DFT results

* Cs3RbCdCr3Br12 (space group R-3): r2SCAN+rVV10 max. atomic moment 3.59 μ_B, magnetization 0.23 T, energy gain of the FM state over the most stable alternative spin configuration 35 meV per magnetic atom
* Cu2MgSiS4 (space group Pmn21): r²SCAN formation energy from the elements -0.85 eV atom⁻¹
* KSb5O12 (space group R3m): r²SCAN theoretical direct band gap 2.62 eV
* MnPoO3 (space group R-3): r2SCAN+U max. atomic moment 4.21 μ_B, magnetization 0.00 T, energy gain of the FM state over the most stable alternative spin configuration -21 meV per magnetic atom
* CoO (space group P4_2/mnm): r2SCAN linear response, Monte Carlo Néel temperature from linear-response theory 52 K; vs measured: CoO (Fm-3m): Néel temperature = 290 K (bulk)
* B6C2F12 (space group R-3): HSE06+D3 mean atomic volume 13.1 A^3/atom
* Ga8As7N (331) (space group F-43m): r²SCAN E_surf 0.78 J/m²
* In4WO5 (space group P21): r²SCAN total magnetic moment per atom 0.00 Bohr magnetons per atom
* Nb2O3I4 (space group C2/c): r2SCAN+D4 density ρ 4.85 g/cm3, signed distance to the hull of all other phases (positive above) 26 meV/atom
* V3Te (space group Pm-3n): r²SCAN formation energy from the elements -0.19 eV atom⁻¹
* D88 V5Si3: r²SCAN (remark: the magnetic order is undecided) total magnetic moment per atom 0.24 Bohr magnetons per atom
* NiCuCd2Zn2 (space group P4mm): r2SCAN+rVV10 G 30 GPa, Young's modulus (Y) 82 GPa
* Si3BC3S (space group P-3m1): r2SCAN+rVV10 total magnetic moment per atom 0.00 Bohr magnetons per atom
* BaSc2O4 (space group C2/c): r²SCAN G 66 GPa, Young's modulus (Y) 169 GPa
* Mg3(PO4)2 (space group Cmce): r²SCAN density ρ 3.41 g/cm3, crystal binding energy relative to isolated atoms 5.46 eV atom⁻¹; vs measured: Mg3(PO4)2 (farringtonite, P21/c): density = 2.76 g/cm³
* NiFe2O4 (110) (space group Imma): r2SCAN+U (remark: may be polar) E_surf 1.56 J/m²
* Cs8AuIn8Ga3 (space group R-3c): r2SCAN+rVV10 bulk modulus 14 GPa
* Sr7Sn(BO3)6 (3-2-12) (space group R-3): r²SCAN IP 5.60 eV
* Mn4WO5 (space group I4/m): r2SCAN+U total magnetic moment per atom 0.00 Bohr magnetons per atom
* Mn2B5 (10-11) (space group P6_3/mmc), NSP calculation: r²SCAN E_surf 3.29 J/m²
* Hg2Te (space group P-4m2): r2SCAN+rVV10 theoretical band-gap energy 0.00 eV
* Zn2FeV3O11 (space group P-1): r2SCAN+U total magnetic moment per atom 0.00 Bohr magnetons per atom
* In8P6S3 (space group Imm2): r2SCAN+rVV10 mean atomic volume 26.1 A^3/atom
* CuPtSe2 (space group P21/m): r2SCAN+rVV10 density ρ 9.21 g/cm3, signed distance to the hull of all other phases (positive above) 36 meV/atom, crystal binding energy relative to isolated atoms 4.22 eV atom⁻¹, D(EF) 0.19 per eV per atom